At the HSE06 level, rhombohedral La6IrO12 (R-3) shows a lowest optical phonon at the zone centre (negative if imaginary) of 83.57 cm⁻¹.
According to SevenNet-0+D3(BJ) (machine-learned potential), rhombohedral ThOHBr (R-3m) (on the lattice of ThOHCl) has a lowest optical phonon at the zone centre (negative if imaginary) of 55.60 cm⁻¹.
At the vdW-DF-cx level, rhombohedral ScInN2 (R3m) shows a lowest optical phonon at the zone centre (negative if imaginary) of 100.6 cm⁻¹.
According to rVV10, Ca2CdIBr5 (Cm) (+1.2% uniaxial strain along [010]) has a lowest optical phonon at the zone centre (negative if imaginary) of 30.52 cm⁻¹.
At the MACE-MPA-0 (machine-learned potential) level, YSi2TaS8 (I-4m2) shows a lowest optical phonon at the zone centre (negative if imaginary) of -40.67 cm⁻¹.
At the r²SCAN level, Fr5CuO2Se (P4/mmm) shows a lowest optical phonon at the zone centre (negative if imaginary) of 21.58 cm⁻¹.
According to GGA-PBEsol, BaLaAgS3 (Cmcm) (+3% uniaxial strain along [001]) has a lowest optical phonon at the zone centre (negative if imaginary) of 48.93 cm⁻¹.
According to r²SCAN, K2Cd2SnTe4 (C2/m) has a lowest optical phonon at the zone centre (negative if imaginary) of 22.93 cm⁻¹, a mean electronic relative permittivity of 7.304 and a long-wavelength refractive index (mean over directions) of 2.703.
According to r2SCAN+rVV10, trigonal ZrRuBr6 (P31m) (on the lattice of ZrRuI6) has a lowest optical phonon at the zone centre (negative if imaginary) of 14.93 cm⁻¹.
According to GGA-PBEsol, cubic Ca3GaO (Pm-3m) (+1.6% biaxial strain in the (001) plane) (remark: doubtful) has a lowest optical phonon at the zone centre (negative if imaginary) of 102.8 cm⁻¹.
According to LDA, orthorhombic SnGeSi6 (Pmm2) (at 4 GPa) has a lowest optical phonon at the zone centre (negative if imaginary) of 61.83 cm⁻¹.
According to MACE-MPA-0 (machine-learned potential), tetragonal CaPd2PGe (I4mm) has a lowest optical phonon at the zone centre (negative if imaginary) of 69.01 cm⁻¹.
At the HSE06 level, rhombohedral NaZr2BiTe2 (R-3m) (at 3 GPa) shows a lowest optical phonon at the zone centre (negative if imaginary) of 78.48 cm⁻¹.
According to PET-OMat-S+D3(BJ) (machine-learned potential), rhombohedral Mg3BeSe2Te2 (R3m) has a lowest optical phonon at the zone centre (negative if imaginary) of 34.41 cm⁻¹.
According to r²SCAN, tetragonal Sr3Ga2Se6 (I4/mmm) has a lowest optical phonon at the zone centre (negative if imaginary) of 15.06 cm⁻¹.
At the HSE06 level, cubic NiCuTe (F-43m) (-2% biaxial strain in the (001) plane) (remark: doubtful: the k-mesh, or the interpolation on it, may be too coarse) shows a lowest optical phonon at the zone centre (negative if imaginary) of 113.3 cm⁻¹.